DFT results

We ran r2SCAN on Cu3AgHg2Si2S8 (P1) and found that its formation energy referenced to the Pmn21 phases of Cu2HgSiS4 and Ag2HgSiS4 is 6.027 meV atom⁻¹.